DFT results

With hybrid DFT (HSE06), we obtain for O-site F adjacent to O-site C (F_O–C_O) in baddeleyite-type hafnium dioxide (most stable geometry for each charge state) (remark: the supercell may bias an open shell's anisotropy; not checked against measurements) a strain derivative of the defect formation energy, dE_f/dε, for biaxial tension in the (001) plane, q = +2, E_F at the VBM of -63 meV/% and a linear coefficient of E_f(ε) for uniaxial stress in the [100] direction, ε > 0 in tension, charge state +2, ε_F at the VBM of 15 meV/%.
With hybrid DFT (HSE06), we obtain for the Mg vacancy adjacent to Mg-site Na (V_Mg–Na_Mg) in periclase (magnesia) (most stable geometry for each charge state) (remark: the supercell may bias an open shell's anisotropy; not checked against measurements) a minimum dE_f/dε over defect orientations for biaxial tensile strain in the (001) plane, q = -1, E_F at the VBM of -121 meV/%, a max. slope of formation energy vs. (001) biaxial tensile strain across orientational variants of the defect, q = -1, E_F = VBM of -101 meV/%, a rate of change of the formation energy with uniaxial-stress tensile strain along [110], q = -1, Fermi energy at the valence band edge, lowest value over orientations of -63 meV/% and a max. dE_f/dε over orientations (uniaxial stress ∥ [110], tensile ε > 0, q = -1, E_F = E_VBM) of -33 meV/%.
With DFT (r2SCAN), we obtain for Cr on Ti's site in anatase TiO2 [I41/amd] (in its lowest form at each charge) (remark: the supercell may bias an open shell's anisotropy; not checked against measurements) a slope of the defect formation energy versus biaxial strain in the (001) plane (tensile positive) for charge state 0 of 0 meV/%, a dE_f/dε for uniaxial stress ∥ [100] (ε > 0 in tension, q = 0, min. over orientations) of -34 meV/% and a strain derivative of the defect formation energy for uniaxial stress along [100] (tensile strain positive), charge state 0, maximum over defect orientations of 34 meV/%.
Calculations on a Zn antisite on the Ga site adjacent to Ga-site Si (Zn_Ga–Si_Ga) in IGZO [P2/m] (ordered cation arrangement, most stable geometry at each charge q) with hybrid DFT (HSE06) (remark: the supercell may bias an open shell's anisotropy; not checked against measurements) yield a strain derivative of the defect formation energy, dE_f/dε, for biaxial tension in the (001) plane, q = +1, E_F at the VBM of 116 meV/% and a linear coefficient of E_f(ε) for uniaxial stress in the [100] direction, ε > 0 in tension, charge state +1, ε_F at the VBM of 43 meV/%.
Calculations on a silicon–nitrogen divacancy (V_Si–V_N) in sinoite (disilicon dinitride oxide) (most stable geometry for each charge state) with hybrid DFT (HSE06) (remark: the supercell may bias an open shell's anisotropy; not checked against measurements) yield a slope of the defect formation energy versus biaxial strain in the (001) plane (tensile positive) for charge state 0 of -34 meV/% and a strain derivative of the defect formation energy under uniaxial tension along [100], charge state 0 of -77 meV/%.
Calculations on O-site N (N_O) in rutile germanium oxide [P4₂/mnm] (most stable geometry for each charge state) with DD-r2SCAN (remark: the supercell may bias an open shell's anisotropy; not checked against measurements) yield a slope of the defect formation energy versus biaxial strain in the (001) plane (tensile positive) for charge state 0 of -41 meV/% and a strain derivative of the defect formation energy under uniaxial tension along [100], charge state 0 of -11 meV/%.
With hybrid DFT (HSE06), we obtain for the N vacancy adjacent to N-site O (V_N–O_N) in beta-silicon nitride (most stable geometry for each charge state) (remark: the supercell may bias an open shell's anisotropy; not checked against measurements) a strain derivative of the defect formation energy, dE_f/dε, for biaxial tension in the (001) plane, q = -1, E_F at the VBM of 143 meV/%, a rate of change of the formation energy with uniaxial-stress tensile strain along [100], q = -1, Fermi energy at the valence band edge, lowest value over orientations of -11 meV/% and a max. dE_f/dε over orientations (uniaxial stress ∥ [100], tensile ε > 0, q = -1, E_F = E_VBM) of 129 meV/%.
Calculations on Zr-site Nb (Nb_Zr) in m-zirconium oxide (most stable geometry for each charge state) with DD-r2SCAN (remark: the supercell may bias an open shell's anisotropy; not checked against measurements) yield a slope of the defect formation energy versus biaxial strain in the (001) plane (tensile positive) for charge state 0 of 49 meV/% and a strain derivative of the defect formation energy under uniaxial tension along [100], charge state 0 of 9 meV/%.